Simulation summary

1. tetragonal As1 C1 Cs1 Y2 [No. 99], P dopant on a C site (PC), on 1 of 6 sublattice sites: DFT-PBEsol (remark: doubtful) net spin moment of the cell 0.248 μB, largest spin moment on one atom 0.027 μB
2. monoclinic Ba2 Bi2 O2 Se3 [No. 12], P dopant on a Se site (PSe) (6-fold site), on 1 of 9 sublattice sites: DFT-PBE (remark: doubtful) net spin moment of the cell 0.452 μB, largest spin moment on one atom 0.195 μB